Simulation summary

r2SCAN gives Co at the (21-31) twin interface of hcp Ru (on a Ru site at a distance of 1.3 Å from the grain boundary plane, 1 solute atom per 0.93 nm² of boundary) (remark: this method missed its lab check) a ΔE_seg (bulk Ru substitutional reference, negative = exothermic segregation) of -0.51 eV.